Calculated properties

At the r²SCAN level, an O atom (bonded to 1 In and 2 Ga; 2.77 Å from the defect) at an O vacancy (charge 0; the missing O was bonded to 3 Ga; nearest metals Ga at 1.4 Å, Ga at 1.6 Å, Ga at 2.8 Å, Ga at 3.2 Å and Ga at 3.4 Å) in a-In-Ga-O (cation ratio In:Ga = 1:5) (remark: such values missed their lab check; a learned potential made the glass) shows a quadrupole coupling C_Q of ¹⁷O of 4.90 MHz and a field-gradient asymmetry η of 0.33.

According to LAK on r²SCAN geometries, an O atom (neighbours Ga at 1.84 Å (which has 4 O), Zn at 1.90 Å (4 O), In at 2.05 Å (3 O); 2.58 Å from the defect) at an O vacancy holding one H (charge -1; as H on metal; the missing O was bonded to 3 In; nearest metals In at 1.8 Å, In at 2.3 Å, In at 2.5 Å, Zn at 2.9 Å and Ga at 3.0 Å) in amorphous In-Ga-Zn-O (In:Ga:Zn = 2:3:1) (remark: such values missed their lab check; a learned potential made the glass; metals trap two of the electrons, and in HSE06 such forms are almost never as stable as charge +1) has a quadrupole coupling C_Q of ¹⁷O of 4.20 MHz and a field-gradient asymmetry η of 0.49.

According to LAK on r²SCAN geometries, an O atom (bonded to 1 Ga and 2 Zn; 3.63 Å from the defect) at an O vacancy holding two H (charge 0; as two H on metals; the missing O was bonded to 1 In, 1 Ga and 1 Zn; nearest metals Zn at 2.1 Å, Ga at 2.2 Å, In at 2.6 Å, Ga at 2.8 Å and Zn at 3.1 Å) in amorphous In-Ga-Zn oxide (In:Ga:Zn = 1:4:1) (remark: such values missed their lab check; a learned potential made the glass) has a quadrupole coupling C_Q of ¹⁷O of -3.37 MHz.

At the r²SCAN level, an O atom (bonded to 1 Ga and 2 Zn; 3.51 Å from the defect) at interstitial H (charge -1; as H on metal; nearest metals Ga at 1.6 Å, Zn at 2.5 Å, Zn at 3.0 Å, Zn at 3.1 Å and Zn at 3.2 Å) in a-Ga-Zn-O (cation ratio Ga:Zn = 2:1) (remark: such values missed their lab check; a learned potential made the glass; usually not the lowest form at this charge) shows a quadrupole coupling C_Q of ¹⁷O of 3.70 MHz and a field-gradient asymmetry η of 0.73.

According to LAK on r²SCAN geometries, an O atom (bonded to 2 In and 1 Zn; to 2 In and 2 Zn without the defect; 2.56 Å from the defect) at an O vacancy (charge +2; the missing O was bonded to 2 In and 1 Zn; nearest metals In at 2.1 Å, Zn at 2.4 Å, In at 3.0 Å, Zn at 3.0 Å and In at 3.2 Å) in amorphous In-Zn oxide (In:Zn = 2:1) (remark: such values missed their lab check; a learned potential made the glass; includes a lasting rearrangement of the glass) has a quadrupole coupling C_Q of ¹⁷O of 5.13 MHz.

According to LAK on r²SCAN geometries, an O atom (bonded to 3 In and 1 Zn; 3.57 Å from the defect) at an O vacancy holding one H (charge -1; as H on metal; the missing O was bonded to 1 In and 3 Zn; nearest metals Zn at 2.2 Å, Zn at 2.2 Å, Zn at 2.2 Å, In at 2.3 Å and Zn at 2.7 Å) in a-In-Zn-O (cation ratio In:Zn = 1:1) (remark: such values missed their lab check; a learned potential made the glass; it may ionize in a larger cell; metals trap two of the electrons, and in HSE06 such forms are almost never as stable as charge +1) has a quadrupole coupling C_Q of ¹⁷O of 2.03 MHz.

According to LAK on r²SCAN geometries, an O atom (bonded to 3 Ga; 2.38 Å from the defect) at interstitial H (charge -1; as H on metal; nearest metals Ga at 1.6 Å, Ga at 1.6 Å, Ga at 2.9 Å, Ga at 3.0 Å and Ga at 3.3 Å) in a-Ga-Zn-O (cation ratio Ga:Zn = 5:1) (remark: such values missed their lab check; a learned potential made the glass; usually not the lowest form at this charge) has a quadrupole coupling C_Q of ¹⁷O of 5.07 MHz.

According to HSE06 on r²SCAN geometries, an O atom (bonded to 1 Ga and 2 Zn; 3.34 Å from the defect) (the higher in coupling of 2 such) at an O vacancy (charge 0; the missing O was bonded to 1 Ga and 3 Zn; nearest metals Zn at 1.5 Å, Zn at 1.6 Å, Zn at 1.9 Å, Ga at 1.9 Å and Zn at 3.7 Å) in a-Ga-Zn-O (cation ratio Ga:Zn = 1:1) (remark: such values missed their lab check; a learned potential made the glass) has a quadrupole coupling C_Q of ¹⁷O of 5.62 MHz.

At the r²SCAN level, an O atom (bonded to 1 Ga and 3 Zn; 3.13 Å from the defect) at an O vacancy holding one H (charge -1; as H on metal; the missing O was bonded to 1 Ga and 2 Zn; nearest metals Zn at 1.3 Å, Zn at 2.0 Å, Ga at 2.7 Å, Ga at 3.2 Å and Ga at 3.4 Å) in a-Ga-Zn-O (cation ratio Ga:Zn = 1:2) (remark: such values missed their lab check; a learned potential made the glass; metals trap two of the electrons, and in HSE06 such forms are almost never as stable as charge +1) shows a quadrupole coupling C_Q of ¹⁷O of 2.88 MHz and a field-gradient asymmetry η of 0.55.

According to r²SCAN, an O atom (bonded to 2 In and 1 Ga at 1.85 to 2.16 Å) in amorphous In-Ga oxide (In:Ga = 2:1) (defect-free, quenched sample 3) (remark: such values missed their lab check; a learned potential made the glass) has a quadrupole coupling C_Q of ¹⁷O of 5.06 MHz and a field-gradient asymmetry η of 0.09.

According to LAK on r²SCAN geometries, an O atom (bonded to 3 In; 3.11 Å from the defect) at an O vacancy (charge 0; the missing O was bonded to 1 In and 2 Ga; nearest metals Ga at 1.5 Å, In at 1.9 Å, Ga at 2.4 Å, In at 3.2 Å and Ga at 3.6 Å) in a-In-Ga-O (cation ratio In:Ga = 1:2) (remark: such values missed their lab check; a learned potential made the glass) has a quadrupole coupling C_Q of ¹⁷O of 3.79 MHz.

According to r²SCAN, an O atom (bonded to 3 In and 1 Zn; 3.85 Å from the defect) at an O vacancy (charge +2; the missing O was bonded to 2 In and 1 Zn; nearest metals Zn at 2.3 Å, In at 2.3 Å, In at 2.5 Å, Zn at 3.0 Å and Zn at 3.1 Å) in a-In-Zn-O (cation ratio In:Zn = 5:1) (remark: such values missed their lab check; a learned potential made the glass) has a quadrupole coupling C_Q of ¹⁷O of 2.11 MHz and a field-gradient asymmetry η of 0.14.

According to LAK on r²SCAN geometries, an O atom (neighbours Ga at 1.88 Å (which has 3 O), Zn at 1.93 Å (4 O), In at 2.14 Å (6 O); 2.49 Å from the defect) at an O vacancy holding one H (charge -1; as H on metal; the missing O was bonded to 2 In and 2 Ga; nearest metals Ga at 1.6 Å, In at 2.1 Å, Ga at 2.2 Å, In at 2.8 Å and Zn at 3.4 Å) in amorphous In-Ga-Zn oxide (In:Ga:Zn = 3:2:1) (remark: such values missed their lab check; a learned potential made the glass; it may ionize in a larger cell; metals trap two of the electrons, and in HSE06 such forms are almost never as stable as charge +1) has a quadrupole coupling C_Q of ¹⁷O of 3.87 MHz and a field-gradient asymmetry η of 0.38.

At the r²SCAN level, an O atom (bonded to 3 Ga at 1.82 to 1.99 Å) (the lower in coupling of 2 such) in Ga2O3 (amorphous) (defect-free, quenched sample 8) (remark: such values missed their lab check; a learned potential made the glass) shows a quadrupole coupling C_Q of ¹⁷O of 5.09 MHz and a field-gradient asymmetry η of 0.17.

According to LAK on r²SCAN geometries, an O atom (bonded to 2 In, 1 Ga and 1 Zn; 3.06 Å from the defect) at an O vacancy holding one H (charge -1; as H on metal; the missing O was bonded to 2 In and 2 Zn; nearest metals Zn at 1.7 Å, In at 2.2 Å, Zn at 2.3 Å, In at 2.6 Å and Zn at 3.7 Å) in amorphous In-Ga-Zn oxide (In:Ga:Zn = 3:1:1) (remark: such values missed their lab check; a learned potential made the glass; it may ionize in a larger cell; metals trap two of the electrons, and in HSE06 such forms are almost never as stable as charge +1) has a quadrupole coupling C_Q of ¹⁷O of -1.04 MHz.

At the HSE06 on r²SCAN geometries level, an O atom (bonded to 1 In and 2 Ga at 1.88 to 2.17 Å) in a-In-Ga-O (cation ratio In:Ga = 1:1) (defect-free, quenched sample 6) (remark: such values missed their lab check; a learned potential made the glass) shows a quadrupole coupling C_Q of ¹⁷O of 3.24 MHz.

At the r²SCAN level, an O atom (bonded to 1 In, 1 Ga and 1 Zn; to 1 In, 1 Ga and 2 Zn without the defect; 3.83 Å from the defect) at interstitial H (charge +1; as a hydroxyl; nearest metals Ga at 2.5 Å, Ga at 2.5 Å, In at 2.8 Å, In at 2.8 Å and Ga at 3.2 Å) in InGaZnO4 (amorphous) (remark: such values missed their lab check; a learned potential made the glass; includes a lasting rearrangement of the glass) shows a quadrupole coupling C_Q of ¹⁷O of 4.62 MHz and a field-gradient asymmetry η of 0.78.

According to HSE06 on r²SCAN geometries, an O atom (bonded to 1 In and 3 Zn; 3.29 Å from the defect) at an O vacancy with one H 2.9 Å away (charge -1; as H on metal; the missing O was bonded to 4 Zn; the metals nearest to the vacant site are Zn at 1.5 Å, Zn at 1.6 Å, Zn at 1.8 Å, Zn at 2.3 Å and Zn at 3.2 Å) in a-In-Zn-O (cation ratio In:Zn = 1:2) (remark: such values missed their lab check; a learned potential made the glass; it may ionize in a larger cell; metals trap two of the electrons, and in HSE06 such forms are almost never as stable as charge +1) has a quadrupole coupling C_Q of ¹⁷O of 3.35 MHz.

According to HSE06 on r²SCAN geometries, an O atom (bonded to 4 In; 2.63 Å from the defect) at an O vacancy holding one H (charge -1; as H on metal; the missing O was bonded to 4 In; nearest metals In at 1.9 Å, In at 2.2 Å, In at 2.4 Å, In at 2.4 Å and In at 3.4 Å) in In2O3 (amorphous) (remark: such values missed their lab check; a learned potential made the glass; it may ionize in a larger cell; metals trap two of the electrons, and in HSE06 such forms are almost never as stable as charge +1; includes a lasting rearrangement of the glass) has a quadrupole coupling C_Q of ¹⁷O of -1.44 MHz.